Simulation summary

one-shot HSE06 on r²SCAN+rVV10 orbitals and geometries predicts that a Pca2_1 Hf0.5Zr0.5O2 (111) slab in vacuum (8 cation layers) (polar axis: c, ordering: alternate Hf and Zr planes, adsorbate loading per face: 4 H2O per 45 Å²) (remark: the same calculation in r2SCAN+rVV10 missed its lab check; includes the effect of the field from its faces' net charge) has an integral adsorption energy per H2O, starting from the uncovered film (negative for exothermic uptake) of -0.985 eV. r²SCAN on r²SCAN+rVV10 geometries predicts that a Pca2_1 ZrO2 (011) slab in vacuum (8 cation layers) (polar c axis, 1 × (3 O → 2 N) per 38 Å² cell on each surface) (remark: not checked against measurements; includes the effect of the field from its faces' net charge; it may have no barrier to the lower form; rough, as the bare film leaves this phase; only metastable) has a reaction energy per 3 O replaced by 2 N in the bare film, consuming NH3 and releasing H2O (negative if favorable) of 5.176 eV. r²SCAN on r²SCAN+rVV10 geometries predicts that a free-standing (001) film of 8 cation layers cut from polar orthorhombic (Pca21) HfO2 (polar axis c, with 2 H2O taken up on each face per 26 Å² cell, faces named by its polarization as cut) (remark: the same calculation in r2SCAN+rVV10 missed its lab check; the film left that phase as it relaxed, and what it became depends on the search; rough, as the bare film leaves this phase) has an integral adsorption energy per H2O, starting from the uncovered film (negative for exothermic uptake) of -1.407 eV.